DFT-r2SCAN predicts that Ca2MgIr2 (Immm) has a calculated band gap of 0.00 eV.